Crystal  Space group  System  Method  Remark  Change in the fault energy per 1% of sites (estimated for a dilute random solution) [mJ/m²]
Pt  Fm-3m  selenium replacing platinum at the intrinsic stacking fault on the (111) plane  DFT-r2SCAN  this method missed its lab check; a lower structure may be missing; may be too low, as whole planes slid  -91.6
Ru  P63/mmc  Si substituting for Ru at the I2 intrinsic stacking fault on (0001)  DFT-r2SCAN  this method missed its lab check  -22.7
Al  Fm-3m  zirconium replacing aluminum at the intrinsic stacking fault on the (111) plane  r2SCAN (VASP)  this method missed its lab check; the reference site may not be converged  -16.2
Ir  Fm-3m  Sc replacing Ir at the coherent twin interface with (111) twin plane  DFT-r2SCAN  this method missed its lab check; the reference site may not be converged  -10.3